Computed values

Q: What does B2GP-PLYP-D3(BJ)//ωB97X-D3(BJ) give for the gas-phase dissociation WCl5(NHMe2) → WCl5 + HNMe2 (remark: not checked against measurements)?
A: The bond dissociation energy at 0 K is 1.44 eV.